compound  space group  functional  remark  bulk-to-shear modulus ratio  longitudinal sound velocity [km/s]  shear-wave speed cs [km/s]  average elastic wave velocity vm [km/s]  Debye temperature (ΘD) [K]  minimum phonon thermal conductivity [W/m·K]
Ni₅Mg₄Sb₄  R3m, no. 160  r2SCAN  metallic, and in good metals electrons carry most of the heat  1.98  5.04  2.77  3.09  357  0.89
Zr₃Hf₂Sc₃  Immm, no. 71  r2SCAN  metallic, and in good metals electrons carry most of the heat  2.28  4.27  2.24  2.51  261  0.60
PdMg₁₁Ca  C2/m, no. 12  r2SCAN  metallic, and in good metals electrons carry most of the heat  2.07  5.47  2.96  3.31  347  0.79
SnFe₅  C2/m, no. 12  r2SCAN  metallic, and in good metals electrons carry most of the heat  2.02  5.49  3.00  3.34  422  1.1